Simulation summary

CaZnO2 (space group I41/amd) was studied in optB88-vdW, where its orientationally averaged effective hole mass (harmonic average) equals 1.208 m_0.
Within rev-vdW-DF2, Ga2AlB3N6 (space group R3) (at 1.5 GPa) is found to have an orientationally averaged effective hole mass (harmonic average) of 1.130 m_0.